First-principles data

We ran r2SCAN meta-GGA on a vacant Si site near the interface of SiO2 on 4H-SiC(1-100) (on the 4H-SiC side, 3.8 Å from interface 2, site with 4 C nearest neighbors) (remark: one site in one model; the same calculation in HSE06 missed its lab check) and found that its transition level above valence band of 4H-SiC (-2/-3) is 2.51 eV.